DFT results

* cubic Cu4 Sc1 Th1 in #216, (311) facet: RPBE energy of carbon adsorption with the revised Perdew–Burke–Ernzerhof (RPBE) functional 1.47 eV
* monoclinic Cs3 O5 V1 in #8: DFT (r2SCAN) density ρ 4.41 g/cm^3, formation energy with respect to competing phases 109 meV/atom, E_coh 4.32 eV atom⁻¹
* hexagonal Hf1 Pd6 Y1 in #194: DFT (r2SCAN) bulk elastic modulus 165 GPa
* triclinic Cl32 Dy15 I15 Mg2 in #1, (201) facet: r2SCAN+rVV10 (remark: may be polar) surface energy 0.12 J m-2
* hexagonal Ba1 O9 Ra2 Ru2 Sr1 in #194: hybrid DFT (HSE06) computed energy gap 2.77 eV
* rhombohedral ordered Ge0.125Si0.875 in #166: DFT (r2SCAN) density ρ 2.73 g/cm^3, formation energy with respect to competing phases 5 meV/atom, E_coh 4.56 eV atom⁻¹
* Zr8Co7Bi8 in F-43m: DFT (r2SCAN) bulk elastic modulus 122 GPa
* ZnBe3Te4 in P-43m: r2SCANh heat of formation -0.51 eV atom⁻¹
* Heusler Ni2MnSb in #225: DFT (r2SCAN) density ρ 8.91 g/cm^3, formation energy with respect to competing phases 109 meV/atom, E_coh 3.96 eV atom⁻¹, total DOS at the Fermi energy 0.51 per eV per atom
* Ti8O13 in R-3: r2SCAN+U bulk elastic modulus 162 GPa
* triclinic Ag1 In3 Se3 Te2 in #1: r2SCAN+rVV10 density ρ 5.72 g/cm^3, formation energy with respect to competing phases 13 meV/atom, E_coh 3.20 eV atom⁻¹
* rhombohedral Hg3 N4 Ti6 in #166: DFT-PBEsol atomic volume 13.0 Å³ per atom